Relaxed structures from a DFT study of these cases:
- Ge on Ga's site with added H near the interface of Al2O3 on cation-terminated In0.5Ga0.5As(001)
- Ge on Ga's site near the interface of Al2O3 on cation-terminated In0.5Ga0.5As(001)

They can include metastable forms and reference structures, such as a clean host or a free molecule. Learned potentials proposed many of the starting structures, and made any amorphous part.

A periodic cell (Al58As48Ga27GeH2In28O98, charge +2, net moment 1 μB), relaxed in r2SCAN:
262
Lattice="11.849 0 0 0 11.7451 0 0.4268 0.5867 31.418" pbc="T T T"
In 0.479 0.113 0.036
In 6.551 5.62 -0.001
Ga 9.117 3.128 0.088
O 7.893 10.595 0.127
Ga 2.666 3.306 0.223
In 11.457 6.603 0.257
In 6.15 0.062 0.444
Ga 8.997 9.278 0.832
Ga 2.933 9.171 0.852
As 4.403 4.74 1.509
As 7.674 1.804 1.659
As 10.283 4.713 1.655
As 7.564 7.461 1.736
As 1.707 1.657 1.821
As 1.575 7.462 1.827
As 10.571 10.782 1.879
As 4.449 10.631 2.008
In 0.078 3.219 3.104
In 5.951 3.271 3.065
Ga 9.047 0.365 3.226
Ga 3.135 6.079 3.187
Ga 8.915 6.074 3.238
In 6.033 8.957 3.268
In 0.109 9.115 3.302
Ga 3.034 0.348 3.395
As 1.721 4.627 4.63
As 7.666 10.531 4.623
As 4.492 1.803 4.714
As 10.344 1.844 4.711
As 7.556 4.624 4.688
As 4.368 7.595 4.728
As 10.326 7.576 4.671
As 1.718 10.538 4.79
In 6.068 0.245 6.128
In 0.128 6.125 6.113
Ga 8.99 9.072 6.141
In 11.924 0.312 6.157
Ga 3.073 3.217 6.167
Ga 8.958 3.232 6.19
In 6.011 6.136 6.166
Ga 3.061 9.078 6.236
As 1.71 1.747 7.631
As 7.629 1.721 7.639
As 4.42 4.677 7.644
As 10.359 4.694 7.622
As 1.686 7.59 7.644
As 7.62 7.616 7.623
As 10.343 10.55 7.61
As 4.453 10.561 7.639
Ga 3.073 0.278 9.106
Ga 8.998 0.259 9.103
In 6.032 3.206 9.101
In 11.952 3.216 9.101
Ga 3.061 6.136 9.108
Ga 9.001 6.16 9.097
In 6.019 9.07 9.118
In 11.923 9.076 9.091
As 1.675 10.549 10.547
As 10.369 1.724 10.571
As 4.435 1.752 10.576
As 1.684 4.703 10.572
As 7.642 4.682 10.564
As 4.434 7.575 10.579
As 10.36 7.604 10.593
As 7.633 10.535 10.568
In 6.056 0.281 12.027
Ga 3.061 3.244 12.009
Ga 9.042 3.237 12.021
Ga 3.014 9.04 11.98
Ga 8.95 9.041 12.039
In 11.977 0.287 12.067
In 6.064 6.14 12.079
In 11.959 6.149 12.098
As 4.406 10.503 13.36
As 1.691 1.832 13.489
As 7.646 1.81 13.502
As 4.442 4.658 13.504
As 10.346 10.497 13.5
As 10.377 4.654 13.561
As 7.672 7.578 13.581
As 1.675 7.657 13.563
Ga 3.1 0.278 14.754
Ge 9.009 0.288 14.898
Ga 3.073 6.134 14.947
In 6.006 9.133 14.884
In 5.979 3.207 15.065
In 11.956 3.223 15.099
Ga 9.043 6.08 15.091
In 11.821 8.981 15.118
As 1.632 10.71 16.199
As 7.485 10.779 16.302
As 4.51 1.466 16.352
As 4.518 7.581 16.391
As 10.39 1.563 16.493
As 7.665 4.56 16.55
As 1.785 4.714 16.49
As 10.401 7.431 16.716
Ga 2.923 9.075 17.423
Ga 8.803 9.126 17.517
Ga 3.078 2.916 17.644
In 6.434 6.469 17.816
Ga 8.873 2.816 18.002
In 0.5 0.435 18.065
O 1.537 8.032 18.139
In 6.069 0.455 18.344
In 0.581 6.189 18.352
O 7.372 8.221 18.363
O 1.61 2.142 18.575
O 7.865 1.502 18.924
O 4.351 3.352 18.933
H 9.747 3.654 18.967
O 2.816 10.055 19.084
O 8.765 10.203 19.107
O 3.357 6.033 19.506
O 4.305 0.734 19.599
Al 1.363 8.998 19.594
O 5.749 10.313 19.644
O 0.747 4.628 19.782
Al 4.582 4.858 19.787
O 6.069 5.859 19.787
Al 7.239 9.338 19.759
O 11.511 9.353 19.815
O 11.683 11.782 19.968
Al 1.164 2.958 20.084
Al 10.21 10.667 20.136
Al 4.044 10.816 20.153
O 11.837 6.976 20.462
Al 4.388 2.267 20.596
Al 8.038 1.486 20.76
O 11.476 2.515 20.816
O 6.294 2.211 20.88
O 2.298 8.338 20.939
Al 3.118 6.825 21.003
O 9.597 0.501 21.115
O 2.622 2.941 21.086
O 7.211 8.235 21.177
Al 0.484 5.526 21.268
Al 11.028 8.353 21.329
O 4.774 4.035 21.367
Al 6.223 6.733 21.366
O 9.607 9.547 21.393
O 8.588 3.111 21.487
Al 11.441 0.874 21.666
O 3.221 10.626 21.797
Al 10.314 3.302 21.947
Al 6.73 3.697 21.905
O 7.363 11.928 21.912
O 2.15 5.672 21.997
O 4.575 6.936 21.981
O 4.329 1.201 22.173
O 10.98 4.923 22.237
O 6.951 5.447 22.348
O 1.278 0.933 22.388
Al 3.088 4.088 22.444
O 9.923 7.4 22.454
Al 8.519 8.561 22.487
O 0.365 9.066 22.505
Al 2.184 9.255 22.469
Al 6.006 1.084 22.62
Al 8.999 11.499 22.815
Al 2.897 12.105 22.829
O 10.881 11.443 23.031
O 11.034 2.306 23.233
O 6.543 2.696 23.35
Al 10.297 6.048 23.497
O 1.625 3.753 23.603
O 2.906 8.102 23.63
O 4.187 4.75 23.695
O 8.575 9.967 23.662
Al 1.079 2.063 23.8
Al 3.831 6.56 23.812
O 7.628 7.689 23.814
Al 11.832 10.227 23.814
O 8.851 1.178 23.946
Al 7.288 5.991 24.042
O 1.821 10.339 24.059
O 8.97 5.176 24.23
O 6.191 0.461 24.377
O 2.824 1.292 24.361
O 11.783 6.369 24.432
Al 7.346 1.785 24.609
Al 1.207 5.113 24.731
O 5.316 6.807 24.726
Al 10.335 1.672 24.895
Al 8.198 8.936 25.09
Al 2.43 8.986 25.096
O 12.114 1.449 25.231
Al 5.065 4.638 25.241
O 6.824 4.776 25.242
O 11.045 9.55 25.23
O 2.659 5.942 25.251
O 6.38 9.539 25.386
O 9.495 7.554 25.538
Al 8.562 4.138 25.702
Al 11.432 7.771 25.701
O 10.262 3.352 25.77
Al 3.719 1.455 25.887
Al 5.423 8.154 25.89
Al 6.099 11.217 25.852
O 4.657 3.014 25.966
O 7.851 2.519 26.078
O 1.272 8.315 26.211
O 3.756 8.752 26.214
O 9.77 0.491 26.263
O 1.06 4.301 26.308
O 4.593 11.793 26.542
O 8.615 9.689 26.691
Al 10.307 10.499 26.694
Al 0.762 1.043 26.84
O 4.56 5.35 26.903
Al 2.647 5.099 27.021
Al 9.399 6.643 27.046
O 11.163 6.564 27.043
O 2.417 1.483 27.124
Al 11.44 3.661 27.082
O 6.595 7.465 27.08
O 12.116 11.169 27.057
O 6.966 12.043 27.203
O 8.754 5.029 27.251
Al 8.481 1.261 27.36
Al 2.624 8.09 27.595
Al 4.887 3.654 27.737
O 11.575 2.067 27.869
O 1.943 6.447 27.982
Al 7.652 8.824 28.031
Al 5.624 6.322 28.123
O 3.131 3.803 28.212
O 10.839 9.442 28.207
Al 12.131 6.2 28.438
O 4.189 7.553 28.407
O 6.081 9.705 28.444
Al 5.433 12.094 28.351
O 4.939 2.083 28.473
O 8.85 2.648 28.544
O 6.3 4.602 28.475
O 8.884 7.45 28.462
Al 12.227 10.41 28.614
Al 8.046 4.203 28.712
O 11.765 4.491 28.683
O 1.975 9.517 28.69
Al 3.105 1.946 28.754
O 9.249 12.028 28.808
O 3.728 11.895 29.149
Al 10.553 1.418 29.213
Al 5.212 8.558 29.429
Al 10.011 8.463 29.454
O 8.453 9.482 29.529
O 6.204 7.105 29.745
O 11.451 7.173 29.675
O 11.759 11.772 29.713
Al 3.038 10.465 29.759
Al 8.087 11.142 29.779
O 6.534 12.018 29.831
O 1.75 2.135 29.927
Al 0.652 3.533 30.01
O 8.347 4.735 30.434
O 10.909 2.671 30.572
O 4.197 9.375 30.587
H 4.162 3.273 30.69
O 1.49 4.646 31.077
O 10.483 8.805 31.179
O 2.151 10.772 31.252

A periodic cell (Al58As48Ga27GeH2In28O98, charge +3), relaxed in r2SCAN:
262
Lattice="11.849 0 0 0 11.7451 0 0.4268 0.5867 31.418" pbc="T T T"
In 0.484 0.109 0.018
Ga 9.125 3.117 0.077
O 7.894 10.591 0.121
Ga 2.662 3.295 0.207
In 11.468 6.593 0.245
In 6.153 0.057 0.434
Ga 2.943 9.166 0.845
Ga 9.002 9.273 0.814
As 4.41 4.733 1.502
As 10.291 4.706 1.648
As 7.683 1.794 1.657
As 7.574 7.448 1.723
As 1.716 1.644 1.814
As 1.587 7.452 1.82
As 10.575 10.775 1.872
As 4.458 10.626 2.009
In 0.083 3.208 3.095
In 5.958 3.265 3.057
Ga 9.054 0.353 3.226
Ga 3.145 6.069 3.185
Ga 8.926 6.067 3.233
In 6.045 8.943 3.255
In 0.119 9.103 3.29
Ga 3.041 0.34 3.396
As 1.72 4.623 4.622
As 7.664 10.525 4.619
As 4.491 1.808 4.709
As 10.345 1.843 4.707
As 7.561 4.621 4.681
As 4.372 7.595 4.721
As 10.326 7.58 4.662
As 1.717 10.531 4.784
In 6.071 0.241 6.126
In 0.132 6.121 6.109
Ga 8.993 9.069 6.148
In 11.927 0.308 6.153
Ga 3.075 3.217 6.174
Ga 8.961 3.231 6.193
In 6.017 6.133 6.163
Ga 3.065 9.07 6.239
As 1.704 1.75 7.628
As 7.623 1.725 7.634
As 4.415 4.688 7.639
As 10.353 4.704 7.618
As 1.679 7.593 7.64
As 7.615 7.619 7.62
As 4.446 10.569 7.634
As 10.338 10.559 7.607
Ga 3.069 0.282 9.116
Ga 8.995 0.264 9.111
In 6.032 3.211 9.104
In 11.953 3.222 9.103
Ga 3.058 6.14 9.118
Ga 8.998 6.164 9.109
In 6.018 9.075 9.121
In 11.921 9.081 9.094
As 1.665 10.559 10.547
As 10.361 1.741 10.567
As 4.427 1.766 10.573
As 1.674 4.713 10.573
As 7.633 4.692 10.564
As 4.425 7.59 10.575
As 10.352 7.617 10.592
As 7.625 10.545 10.568
In 6.053 0.294 12.034
Ga 9.037 3.247 12.032
Ga 3.057 3.253 12.021
Ga 3.006 9.049 11.991
In 11.97 0.299 12.074
In 6.06 6.153 12.087
In 11.954 6.161 12.107
Ga 8.945 9.052 12.051
As 4.399 10.518 13.357
As 1.682 1.845 13.49
As 7.638 1.824 13.504
As 4.435 4.674 13.504
As 10.34 10.511 13.501
As 10.369 4.669 13.562
As 7.665 7.591 13.583
As 1.667 7.669 13.566
Ga 3.095 0.289 14.763
Ge 9.004 0.302 14.907
In 6.001 9.151 14.892
Ga 3.068 6.146 14.958
In 5.976 3.224 15.074
In 11.95 3.236 15.111
Ga 9.04 6.094 15.109
In 11.814 8.994 15.128
As 1.626 10.723 16.199
As 4.511 1.476 16.349
As 7.479 10.792 16.305
As 4.515 7.596 16.391
As 10.386 1.575 16.496
As 1.783 4.72 16.493
As 7.661 4.574 16.556
As 10.402 7.442 16.722
Ga 2.92 9.088 17.429
Ga 8.8 9.136 17.527
Ga 3.076 2.919 17.653
In 6.428 6.481 17.825
Ga 8.872 2.824 18.015
In 0.501 0.438 18.076
O 1.532 8.046 18.136
In 6.067 0.466 18.365
In 0.607 6.192 18.376
O 7.368 8.232 18.364
O 1.608 2.147 18.575
O 7.869 1.506 18.926
O 4.352 3.357 18.931
H 9.748 3.67 18.97
O 2.811 10.067 19.084
O 8.761 10.213 19.108
O 3.343 6.033 19.504
O 4.298 0.741 19.594
Al 1.36 9.007 19.597
O 5.748 10.324 19.644
O 0.745 4.626 19.789
Al 4.574 4.862 19.791
O 6.059 5.866 19.786
Al 7.236 9.346 19.768
O 11.505 9.354 19.812
O 11.682 11.784 19.97
Al 1.161 2.955 20.091
Al 10.208 10.67 20.141
Al 4.04 10.823 20.157
O 11.841 6.975 20.462
Al 4.386 2.27 20.601
Al 8.038 1.486 20.767
O 11.47 2.515 20.814
O 6.292 2.21 20.877
O 2.299 8.341 20.935
Al 3.113 6.826 21.006
O 9.596 0.5 21.118
O 2.622 2.94 21.086
O 7.206 8.238 21.179
Al 0.48 5.525 21.276
Al 11.025 8.352 21.328
O 4.772 4.036 21.367
Al 6.22 6.735 21.37
O 9.602 9.544 21.39
O 8.586 3.112 21.487
Al 11.437 0.879 21.676
O 3.219 10.625 21.796
Al 10.311 3.304 21.949
Al 6.728 3.697 21.906
O 7.361 11.926 21.912
O 2.147 5.672 22
O 4.571 6.933 21.98
O 4.327 1.195 22.17
O 10.975 4.923 22.241
O 6.948 5.446 22.348
O 1.278 0.933 22.387
Al 3.086 4.087 22.447
O 9.923 7.4 22.453
Al 8.518 8.56 22.488
O 0.364 9.067 22.501
Al 2.183 9.254 22.47
Al 6.004 1.078 22.624
Al 8.996 11.498 22.819
Al 2.894 12.101 22.83
O 10.878 11.441 23.034
O 11.033 2.3 23.228
O 6.539 2.693 23.349
Al 10.293 6.05 23.502
O 1.623 3.752 23.603
O 2.906 8.099 23.629
O 4.187 4.745 23.696
O 8.575 9.965 23.664
Al 1.082 2.061 23.801
Al 3.832 6.557 23.815
O 7.629 7.686 23.813
Al 11.832 10.225 23.813
O 8.847 1.179 23.947
Al 7.281 5.99 24.044
O 1.822 10.337 24.058
O 8.967 5.174 24.23
O 6.188 0.459 24.379
O 2.825 1.291 24.36
O 11.785 6.369 24.43
Al 7.342 1.785 24.612
Al 1.208 5.114 24.73
O 5.322 6.803 24.722
Al 10.335 1.668 24.892
Al 8.2 8.932 25.091
Al 2.433 8.984 25.095
O 12.115 1.448 25.23
Al 5.067 4.625 25.239
O 6.824 4.768 25.242
O 11.047 9.546 25.229
O 2.662 5.94 25.252
O 6.384 9.535 25.388
O 9.497 7.549 25.535
Al 8.562 4.133 25.698
Al 11.435 7.768 25.699
O 10.261 3.346 25.766
Al 3.72 1.447 25.885
Al 5.427 8.149 25.887
Al 6.099 11.212 25.851
O 4.659 3.005 25.968
O 7.85 2.515 26.083
O 1.275 8.312 26.212
O 3.76 8.747 26.212
O 1.062 4.299 26.307
O 9.772 12.231 26.261
O 4.594 11.787 26.546
O 8.619 9.682 26.694
Al 10.309 10.494 26.692
Al 0.763 1.038 26.837
O 4.564 5.341 26.902
Al 2.65 5.095 27.018
Al 9.401 6.636 27.041
O 11.166 6.559 27.039
O 2.418 1.477 27.123
Al 11.441 3.656 27.076
O 6.599 7.46 27.079
O 12.117 11.165 27.054
O 8.759 5.02 27.249
O 6.967 12.036 27.204
Al 8.482 1.252 27.354
Al 2.628 8.085 27.591
Al 4.889 3.648 27.737
O 11.581 2.065 27.871
O 1.949 6.441 27.982
Al 7.659 8.814 28.031
Al 5.627 6.315 28.117
O 3.132 3.798 28.214
O 10.844 9.435 28.206
Al 5.432 12.092 28.346
Al 12.135 6.194 28.429
O 4.194 7.549 28.405
O 4.941 2.08 28.478
O 8.866 2.636 28.548
O 6.305 4.595 28.475
O 8.89 7.44 28.461
O 6.094 9.7 28.453
Al 12.23 10.405 28.61
Al 3.108 1.94 28.748
Al 8.051 4.191 28.704
O 11.765 4.487 28.68
O 1.977 9.511 28.69
O 9.249 12.015 28.802
Al 10.542 1.419 29.202
O 3.73 11.891 29.151
Al 10.018 8.453 29.449
Al 5.217 8.552 29.426
O 8.461 9.468 29.537
O 6.206 7.096 29.744
O 11.456 7.163 29.671
O 11.758 11.769 29.709
Al 3.041 10.458 29.756
Al 8.084 11.128 29.767
O 6.535 12.014 29.828
O 1.761 2.135 29.933
Al 0.653 3.527 29.999
O 8.352 4.722 30.432
O 10.914 2.663 30.573
O 4.202 9.37 30.587
H 4.181 3.281 30.692
O 1.484 4.637 31.082
O 10.495 8.795 31.178
O 2.156 10.766 31.254
In 6.989 6.192 31.4

A periodic cell (Al58As48Ga27GeH2In28O98, charge +1), relaxed in r2SCAN:
262
Lattice="11.849 0 0 0 11.7451 0 0.4268 0.5867 31.418" pbc="T T T"
In 6.526 5.623 0.021
In 0.456 0.121 0.053
Ga 9.095 3.136 0.105
O 7.876 10.598 0.13
Ga 2.655 3.312 0.242
In 11.437 6.585 0.273
In 6.128 0.056 0.455
Ga 8.967 9.268 0.844
Ga 2.898 9.17 0.852
As 4.381 4.731 1.511
As 7.646 1.803 1.655
As 10.254 4.703 1.668
As 7.528 7.459 1.746
As 1.675 1.661 1.823
As 1.547 7.459 1.823
As 10.544 10.771 1.877
As 4.419 10.62 2.005
In 5.913 3.248 3.07
In 11.885 3.196 3.123
Ga 9.011 0.346 3.214
Ga 3.099 6.066 3.18
Ga 8.873 6.059 3.242
In 5.985 8.943 3.279
In 0.068 9.096 3.304
Ga 2.995 0.331 3.389
As 1.685 4.612 4.624
As 7.629 10.514 4.619
As 4.452 1.777 4.714
As 10.294 1.809 4.712
As 7.511 4.603 4.688
As 10.291 7.549 4.671
As 4.325 7.568 4.731
As 1.674 10.521 4.785
In 6.02 0.211 6.118
Ga 3.023 3.188 6.147
In 0.086 6.091 6.101
Ga 8.944 9.041 6.122
In 11.866 0.27 6.152
Ga 8.902 3.192 6.175
In 5.96 6.1 6.161
Ga 3.007 9.048 6.218
As 1.646 1.72 7.612
As 7.569 1.688 7.641
As 4.366 4.637 7.64
As 10.317 4.64 7.599
As 1.637 7.556 7.64
As 7.573 7.583 7.607
As 4.399 10.524 7.626
As 10.29 10.502 7.613
Ga 8.96 6.105 9.041
Ga 3.001 0.239 9.06
Ga 8.934 0.21 9.085
In 5.958 3.158 9.097
In 11.882 3.157 9.09
Ga 3.005 6.091 9.089
In 5.962 9.027 9.083
In 11.864 9.016 9.085
As 7.604 4.64 10.524
As 1.629 10.498 10.522
As 4.335 1.702 10.557
As 10.307 1.661 10.568
As 1.618 4.651 10.562
As 4.386 7.526 10.563
As 10.3 7.515 10.576
As 7.563 10.479 10.552
Ga 2.966 8.992 11.947
In 5.96 0.227 11.976
Ga 2.959 3.175 12.001
Ga 8.928 3.151 11.989
In 6.042 6.096 12.026
Ga 8.892 8.963 11.99
In 11.879 11.905 12.044
In 11.895 6.07 12.093
As 7.57 1.689 13.439
As 4.413 4.614 13.44
As 4.343 10.447 13.36
As 1.58 1.727 13.485
As 1.629 7.604 13.541
As 10.208 10.416 13.456
As 10.308 4.549 13.561
As 7.601 7.53 13.594
Ga 2.994 11.927 14.751
Ge 9.184 0.443 14.942
In 5.919 3.084 14.932
Ga 3.137 6.157 14.876
In 5.991 9.155 14.905
Ga 9.001 6.016 15.05
In 11.694 8.91 15.012
In 11.869 3.116 15.115
As 1.455 10.65 16.182
As 4.492 1.352 16.303
As 1.963 4.538 16.281
As 7.554 10.77 16.254
As 4.436 7.651 16.414
As 7.515 4.546 16.515
As 10.368 7.344 16.697
As 10.886 2.053 17.339
Ga 2.768 9.091 17.495
Ga 8.804 9.122 17.536
Ga 3.199 2.847 17.644
Ga 8.604 2.655 17.7
In 6.334 6.522 17.807
In 0.687 5.966 17.956
H 11.261 3.269 18.185
O 1.486 7.901 18.217
In 6.053 12.047 18.245
O 7.396 8.191 18.397
In 1.153 11.818 18.505
O 1.802 2.083 18.678
O 7.799 1.496 18.881
O 4.436 3.366 18.936
O 2.783 10.279 19.001
O 8.739 10.209 19.155
O 3.446 6.065 19.507
O 4.378 0.746 19.616
O 5.71 10.248 19.648
O 0.767 4.728 19.719
Al 4.646 4.872 19.791
O 6.133 5.875 19.8
Al 0.974 8.456 19.77
Al 7.227 9.334 19.762
O 11.297 9.301 19.806
Al 1.223 3.032 20.061
Al 10.188 10.735 20.157
Al 4.049 10.832 20.151
O 11.797 11.691 20.159
Al 4.449 2.294 20.586
Al 8.057 1.518 20.728
O 11.927 7.15 20.661
O 11.537 2.569 20.788
O 6.339 2.247 20.893
O 2.367 8.409 20.877
Al 3.194 6.881 20.989
O 9.636 0.584 21.071
O 2.664 3.022 21.084
Al 0.538 5.592 21.241
O 7.226 8.275 21.209
O 8.637 3.173 21.398
O 4.834 4.072 21.377
Al 6.26 6.758 21.372
Al 10.919 8.481 21.463
O 9.559 9.734 21.539
Al 11.487 0.928 21.699
O 3.252 10.684 21.804
Al 10.355 3.351 21.905
Al 6.762 3.741 21.897
O 7.397 11.949 21.884
O 2.2 5.724 21.965
O 4.623 6.993 21.994
O 4.364 1.262 22.178
O 10.993 4.998 22.172
O 1.323 1.002 22.409
Al 3.127 4.142 22.443
O 6.995 5.485 22.359
Al 2.2 9.322 22.429
O 9.856 7.475 22.488
O 0.372 9.181 22.491
Al 6.051 1.125 22.602
Al 8.445 8.647 22.558
Al 9.025 11.494 22.792
Al 2.938 12.166 22.841
O 10.897 11.527 23.08
O 11.063 2.368 23.206
O 6.602 2.736 23.339
Al 10.308 6.086 23.47
O 1.641 3.822 23.593
O 2.897 8.148 23.598
O 4.207 4.804 23.697
O 8.531 10.028 23.742
Al 1.123 2.126 23.813
Al 3.833 6.611 23.819
Al 11.868 10.316 23.846
O 8.875 1.213 23.907
O 7.597 7.733 23.861
Al 7.321 6.023 24.052
O 1.849 10.397 24.062
O 8.998 5.213 24.223
O 6.216 0.495 24.36
O 2.855 1.363 24.367
O 11.784 6.419 24.408
Al 7.382 1.808 24.596
Al 1.211 5.167 24.731
O 5.298 6.841 24.761
Al 10.354 1.692 24.865
Al 2.434 9.021 25.079
Al 8.179 8.972 25.146
O 12.134 1.484 25.218
O 6.846 4.822 25.249
O 2.661 5.996 25.245
O 11.051 9.593 25.223
Al 5.083 4.708 25.25
O 6.368 9.576 25.419
O 9.494 7.598 25.557
O 10.281 3.381 25.748
Al 8.584 4.164 25.701
Al 11.428 7.815 25.704
Al 6.102 11.263 25.844
Al 3.736 1.512 25.901
Al 5.417 8.189 25.925
O 4.672 3.072 25.962
O 7.87 2.548 26.063
O 9.774 0.52 26.242
O 1.273 8.352 26.192
O 3.75 8.797 26.204
O 1.068 4.34 26.298
O 4.598 11.837 26.531
O 8.619 9.726 26.725
Al 10.307 10.535 26.703
Al 0.768 1.077 26.837
O 4.563 5.393 26.911
Al 2.655 5.137 27.025
O 11.176 6.592 27.035
O 2.421 1.524 27.125
Al 11.447 3.691 27.075
Al 9.41 6.671 27.058
O 6.615 7.492 27.086
O 12.117 11.203 27.053
O 6.97 12.081 27.194
O 8.777 5.051 27.251
Al 8.491 1.288 27.352
Al 2.626 8.133 27.586
Al 4.891 3.691 27.736
O 11.568 2.094 27.854
O 1.948 6.488 27.973
Al 5.637 6.353 28.13
Al 7.662 8.847 28.058
O 3.136 3.84 28.208
O 10.853 9.463 28.206
Al 12.139 6.228 28.439
O 4.202 7.596 28.381
Al 5.442 12.132 28.354
O 4.938 2.116 28.459
O 8.853 2.671 28.53
O 6.311 4.631 28.461
O 8.895 7.471 28.476
O 6.093 9.724 28.461
Al 12.233 10.442 28.613
Al 8.054 4.226 28.716
O 11.775 4.517 28.674
O 1.984 9.556 28.672
Al 3.105 1.982 28.765
O 9.255 12.05 28.794
O 3.739 11.926 29.148
Al 10.555 1.445 29.21
Al 5.212 8.582 29.438
Al 10.025 8.485 29.466
O 8.473 9.511 29.534
O 11.465 7.199 29.675
O 11.755 11.798 29.705
O 6.195 7.122 29.751
Al 3.043 10.497 29.759
Al 8.094 11.17 29.784
O 6.544 12.053 29.823
O 1.73 2.153 29.91
Al 0.643 3.553 30.016
O 8.338 4.748 30.434
O 10.897 2.695 30.562
O 4.184 9.391 30.583
H 4.119 3.245 30.688
O 1.489 4.668 31.069
O 10.465 8.796 31.194
O 2.136 10.787 31.236
